Calculated properties

NiAs-type PtSn; phonons alone in r2SCAN, at 300 K; electron MFP at 300 K from r²SCAN: 14.4 nm
Zn₄GaAl₇ (space group P3m1, no. 156); phonons alone in r2SCAN, at 300 K; electron MFP at 300 K from r²SCAN: 14.0 nm
rock-salt HfC (space group Fm-3m); phonons alone in r2SCAN, at 300 K; electron MFP at 300 K from r²SCAN: 24.8 nm
BaIr2As2 (space group I4/mmm); phonons alone in r2SCAN, at 300 K; electron MFP at 300 K from r²SCAN: 3.5 nm
HfPd₂Ag₃ (space group P4/mmm, no. 123); phonons alone in r2SCAN, at 300 K; electron MFP at 300 K from r²SCAN: 15.8 nm
CoNiBe₂ (space group P4/mmm, no. 123); phonons alone in r2SCAN, at 300 K; electron MFP at 300 K from r²SCAN: 15.7 nm
ErHg (space group Pm3̄m, no. 221); phonons alone in r2SCAN, at 300 K; electron MFP at 300 K from r²SCAN: 4.9 nm
ErPdHg (space group P6̄2m, no. 189); phonons alone in r2SCAN, at 300 K; electron MFP at 300 K from r²SCAN: 4.0 nm
Sc2NS (space group R-3m); phonons alone in r2SCAN, at 300 K; electron MFP at 300 K from r²SCAN: 6.0 nm
ZrSi (space group I41/amd); phonons alone in r2SCAN, at 300 K; electron MFP at 300 K from r²SCAN: 16.7 nm
DyCu₂Si₂ (space group I4/mmm, no. 139); phonons alone in r2SCAN, at 300 K; electron MFP at 300 K from r²SCAN: 17.5 nm
ZnGaAl (space group P3m1, no. 156); phonons alone in r2SCAN, at 300 K; electron MFP at 300 K from r²SCAN: 10.3 nm
Ti₃CN₂ (space group Immm, no. 71); phonons alone in r2SCAN, at 300 K; electron MFP at 300 K from r²SCAN: 5.7 nm
Mg₁₀N (space group P3̄m1, no. 164); phonons alone in r2SCAN, at 300 K; electron MFP at 300 K from r²SCAN: 18.8 nm
NiIrBe3 (space group I4mm); phonons alone in r2SCAN, at 300 K; electron MFP at 300 K from r²SCAN: 9.9 nm
ScNi₂CuBe₂ (space group Cmmm, no. 65); phonons alone in r2SCAN, at 300 K; electron MFP at 300 K from r²SCAN: 9.0 nm
C14 Laves phase DyRe₂; phonons alone in r2SCAN, at 300 K; electron MFP at 300 K from r²SCAN: 3.1 nm
Ti₃BeB₅ (space group Imma, no. 74); phonons alone in r2SCAN, at 300 K; electron MFP at 300 K from r²SCAN: 16.1 nm
CaNi₂CuZn₂ (space group Cmmm, no. 65); phonons alone in r2SCAN, at 300 K; electron MFP at 300 K from r²SCAN: 12.8 nm
ScV2MoC3H (space group R3m); phonons alone in r2SCAN, at 300 K; electron MFP at 300 K from r²SCAN: 2.6 nm
U₂Mo (space group P6/mmm, no. 191); phonons alone in r2SCAN, at 300 K; electron MFP at 300 K from r²SCAN: 2.4 nm
V₅W₅Si₆ (space group Cm, no. 8); phonons alone in r2SCAN, at 300 K; electron MFP at 300 K from r²SCAN: 1.8 nm
Pd4Au3In (space group I4/mmm); phonons alone in r2SCAN, at 300 K; electron MFP at 300 K from r²SCAN: 32.8 nm
AcNiGe₃ (space group I4mm, no. 107); phonons alone in r2SCAN, at 300 K; electron MFP at 300 K from r²SCAN: 14.3 nm
SmPd4Ag5 (space group P4/mmm); phonons alone in r2SCAN, at 300 K; electron MFP at 300 K from r²SCAN: 27.7 nm
TaNb₂O₃ (space group P4/mmm, no. 123); phonons alone in r2SCAN, at 300 K; electron MFP at 300 K from r²SCAN: 7.1 nm
ScPdZn (space group Cmcm, no. 63); phonons alone in r2SCAN, at 300 K; electron MFP at 300 K from r²SCAN: 8.0 nm
Ti₄GeN₃ (space group P6₃/mmc, no. 194); phonons alone in r2SCAN, at 300 K; electron MFP at 300 K from r²SCAN: 3.9 nm
HfBeGe (space group P6̄m2, no. 187); phonons alone in r2SCAN, at 300 K; electron MFP at 300 K from r²SCAN: 39.9 nm
Ti4GeB4N (space group P-6m2); phonons alone in r2SCAN, at 300 K; electron MFP at 300 K from r²SCAN: 4.3 nm
LiC6 (space group P6/mmm); phonons alone in r2SCAN, at 300 K; electron MFP at 300 K from r²SCAN: 40.3 nm
Hf₂TiInB₄ (space group P6̄m2, no. 187); phonons alone in r2SCAN, at 300 K; electron MFP at 300 K from r²SCAN: 11.0 nm